Computed values

Within LDA, CaHfO2F2 (11-20) (No. 160) (5.5 Å thick film) is found to have an ionization energy of 7.31 eV.

Within PBE, InAl2PAs2 (100) (No. 44) (6.1 Å thick film) is found to have an ionization energy of 5.29 eV.